| compound | space group | case | functional | result |
|---|---|---|---|---|
| Sc3TiPd12 | P-3m1 | - | SevenNet-0 (machine-learned potential) | G_H 31.98 GPa; E_VRH 89.33 GPa; stiffness matrix element C11 196.4 GPa; stiffness matrix element C12 121.1 GPa; stiffness matrix element C13 115.0 GPa; stiffness matrix element C33 199.6 GPa |
| VCo3 | P63/mmc | +1.5% biaxial strain parallel to (0001) | MEAM (force field) | energy relative to the unstrained structure 4.560 meV per atom; ⟨σ_∥⟩ (tension positive) 4.231 GPa |